Simulation summary

r2SCAN+rVV10 predicts that CaSn2Te4 (Cmcm, No. 63) has a first-neighbor distance r(Sn–Te) of 2.88 Å, a smallest tellurium–tellurium separation d_min of 3.00 Å and a first-neighbor distance r(Ca–Te) of 3.09 Å.
r²SCAN predicts that NbV4Mo (F-43m) has a smallest vanadium–vanadium separation d_min of 2.49 Å, a first-neighbor distance r(Nb–V) of 2.92 Å and a first-neighbor distance r(V–Mo) of 2.92 Å.
r²SCAN predicts that Nb3VMn2 (P4/mmm, No. 123) has a first-neighbor distance r(Nb–Mn) of 2.65 Å and a first-neighbor distance r(Nb–V) of 2.71 Å.
r²SCAN predicts that La2Cu3AuAs4 (P-4m2, No. 115) has a first-neighbor distance r(Cu–As) of 2.38 Å, a first-neighbor distance r(Au–As) of 2.63 Å and a first-neighbor distance r(La–As) of 3.25 Å.